Simulation summary

Al2 Pt5 Sc1 (space group I4/mmm, no. 139) by r2SCAN, from the Fermi surface -> direction-averaged plasma frequency 4.22 eV
Al3 Nb2 Pd1 (space group P6₃/mmc, no. 194) by r2SCAN -> theoretical density 6.62 g cm⁻³, ΔE vs. competing phases -64 meV per atom, cohesive energy 5.26 eV/atom, DOS at the Fermi level 0.24 per eV per atom
ilmenite-type NaNbO₃ by rev-vdW-DF2 -> theoretical density 4.21 g cm⁻³, ΔE vs. competing phases -46 meV per atom [measured: NaNbO3 (lueshite, Pbcm): density = 4.575 g/cm³ (X-ray density)]
Ca3 Si2 Zn1 (space group Pnma, no. 62) by r2SCAN -> photon-energy span of the hyperbolic band 0.21 eV, CIELAB chroma C*ab 3, L* 75, a* value -1, b* value 2, smallest eigenvalue of the plasma frequency tensor 0.69 eV
Ag1 In1 Se1 Te1 (space group Cc, no. 9) by HSE06 -> calculated smallest direct band-gap energy Eg,dir 0.92 eV, calculated band gap with SOC 0.78 eV
Y3GaO6 (space group Cmc21) by HSE06, with r2SCAN's spin-orbit correction -> calculated energy gap of the photodiode's absorbing layer 5.45 eV
BaCdS2 (space group Pnma), (102) surface by r2SCAN+rVV10 -> γ_surf 0.68 J/m^2
ordered In₀.₇₅Al₀.₂₅P (space group P-43m, no. 215) by HSE06 -> lattice thermal conductivity along the most conductive direction at 300 K from the Boltzmann transport equation with HSE06 41.15 W/(m K)
PrSbTe (space group P4/nmm) by Meep, on r2SCAN+rVV10 -> WGP ER (λ = 365 nm) 29.9 dB, optical transmission through the wire-grid polarizer (WGP) at 365 nm 65 %
Ga4 Se7 Sn1 (space group Pc, no. 7) by HSE06 -> calculated smallest direct band-gap energy Eg,dir 2.72 eV [measured: band gap = 2.55 eV (monoclinic, single crystal)]
Gd1 Na1 O6 Ti2 (space group Pmn2₁, no. 31) by r2SCAN+U, with HSE06's ε∞ -> static relative permittivity 83.9
S3 Sb1 Te1 (space group P2₁/m, no. 11), (110) surface by r2SCAN+rVV10 (remark: perhaps lowered by a distortion) -> γ_surf 0.11 J/m^2
Mg1 N6 Zr5 (space group C2/m, no. 12) by r2SCAN -> theoretical density 6.62 g cm⁻³, ΔE vs. competing phases 17 meV per atom, cohesive energy 6.75 eV/atom, DOS at the Fermi level 0.26 per eV per atom
Pt1 Sr2 Zn3 (space group Cm, no. 8) by r2SCAN -> E_f -0.49 eV/atom
Ti3C2P (space group P63/mmc) by r2SCAN -> theoretical density 4.68 g cm⁻³, ΔE vs. competing phases 1 meV per atom, cohesive energy 6.53 eV/atom, DOS at the Fermi level 0.38 per eV per atom
F5 K1 Te1 (space group Pbcm, no. 57) by G0W0 with spin-orbit coupling -> calculated energy gap 9.10 eV
Cu3 O5 Si1 (space group C2/m, no. 12) by r2SCAN+U -> theoretical density 4.76 g cm⁻³, ΔE vs. competing phases 45 meV per atom
NiHfF6 (space group Fm-3m) by HSE06 -> calculated smallest direct band-gap energy Eg,dir 6.66 eV, calculated band gap with SOC 6.60 eV, theoretical density 4.54 g cm⁻³, ΔE vs. competing phases -28 meV per atom
Ca1 Ga2 O4 (space group P2₁/m, no. 11), (102) surface by r2SCAN -> γ_surf 1.09 J/m^2
Ga4SnSb2Te (space group I-42m), (112) surface by r2SCAN+rVV10 (remark: may be polar) -> γ_surf 0.73 J/m^2
MoPd7 (space group I4/mmm) by r2SCAN (remark: the magnetic order is undecided) -> maximum atomic magnetic moment μ_max 0.54 μ_B, saturation magnetization 0.00 T, magnitude of the spin polarisation P at the Fermi energy 0.00 %, energy gain of the FM state over the most stable alternative spin configuration -2 meV per magnetic atom
CaRu2SiC (space group Cmcm) by anisotropic Eliashberg theory in r2SCAN -> superconducting transition temperature from anisotropic Eliashberg theory in r2SCAN, including any correction for spin-orbit coupling 9.1 K
ZnAl2GeN4 (space group I-42m) by HSEsol -> ε_inf 4.66, lowest Γ-point optical vibrational wavenumber 200 1/cm, highest Γ-point phonon frequency including LO–TO splitting 883 1/cm
Na4PbBi3 (space group Pmma), (110) surface by r2SCAN+rVV10 -> γ_surf 0.45 J/m^2